Calculated properties

At the DFT-PBEsol level, ScNb5Sn2 [P-4m2, #115] shows an average volume per atom of 18.7 Å³/atom.
According to Boltzmann equation in PET-MAD, on a structure that the potential relaxed and DFT didn't, Li2BeSiS4 [Pc] (temperature: 300) has a direction-averaged lattice thermal conductivity at room temperature from the phonon BTE with a machine-learning interatomic potential of 11.84 W m⁻¹ K⁻¹, a lattice thermal conductivity along the most conductive direction at room temperature from the Boltzmann transport equation with a machine-learned potential of 12.37 W m⁻¹ K⁻¹, a lowest directional lattice thermal conductivity at room temperature from the Boltzmann transport equation with a machine-learning interatomic potential of 11.51 W m⁻¹ K⁻¹, a ratio of largest to smallest principal lattice thermal conductivity at room temperature from the phonon Boltzmann equation with a machine-learnt potential of 1.07, an average isotopically pure lattice thermal conductivity at room temperature (BTE, machine-learning potential) of 11.99 W m⁻¹ K⁻¹ and a mode-averaged relative phonon linewidth ⟨Γ/ω⟩ (MLFF + BTE, 300 K) of 0.89 %.